Computed values

Formula & Space group & System & lab value & Functional & Result \\
\hline
Pd3Se2 & R32, rhombohedral & - & - & r2SCAN & lattice parameter a 6.456 Å; c-axis lattice parameter 7.854 Å; ρ_calc 8.385 g/cm3; average distance from each atom to its closest neighbor 2.544 Å; d_min(Pd–first shell) 2.544 Å; largest Pd–ligand distance in the first coordination shell 2.798 Å \\
MgSc2HfN4 & P2/m & +2% uniaxial strain along [100] & - & r2SCAN & lattice parameter a 5.572 Å; b-axis length 3.170 Å; c-axis lattice parameter 5.479 Å; ρ_calc 6.354 g/cm3; average distance from each atom to its closest neighbor 2.234 Å; d_min(Sc–first shell) 2.225 Å \\
B4 ZnO & - & - & a = 3.25, c = 5.19 Å (zincite), density = 5606 kg/m³ (hexagonal, 293 K) & r2SCAN & lattice parameter a 3.235 Å; c-axis lattice parameter 5.212 Å; ρ_calc 5.721 g/cm3; average distance from each atom to its closest neighbor 1.970 Å; d_min(Zn–first shell) 1.970 Å; largest Zn–ligand distance in the first coordination shell 1.978 Å \\
MnO & Cmc21 & -3% biaxial strain in the (001) plane & unstrained MnO (manganosite, Fm-3m): density = 5.36 g/cm³ (specific gravity of mineral) & HSE06 & lattice parameter a 3.305 Å; b-axis length 5.554 Å; c-axis lattice parameter 5.581 Å; ρ_calc 4.599 g/cm3; average distance from each atom to its closest neighbor 2.027 Å; d_min(Mn–first shell) 2.027 Å \\